Simulation summary

We ran G0W0@ωB97X-D3(BJ)//ωB97X-D3(BJ) on gaseous GeH3(NEtMe) (name: (ethylmethylamino)germane) (remark: not checked against measurements) and found that its binding energy of occupied level 11, counted from the highest, with levels of like energy grouped is 21.9 eV, its binding energy of occupied level 12, counted from the highest, with levels of like energy grouped is 23.9 eV and its binding energy of occupied level 13, counted from the highest, with levels of like energy grouped is 27.6 eV.